Simulation summary

bare Co(0001), Pt atom (bonded to 7 C) of intact adsorbed Pt(MeCp)Me3, coverage 1.19 per nm² by r²SCAN on r²SCAN+rVV10 geometries (remark: at best metastable, as a reacted form is lower; a charge-transfer final state, so the main line may lie higher) => Bader charge of Pt (with the core hole, counting its charge) 0.45 e, adsorbate's gain of Bader electrons with the core hole (which overstates the charge transfer) 0.83
W in Pm-3n, Pt on W's site, the lowest of the inequivalent sites by r²SCAN => Bader charge of Pt -1.55 e, magnetic moment of Pt 0 μB, relaxation volume -2.0 Å³, shortest Pt-W distance 2.83 Å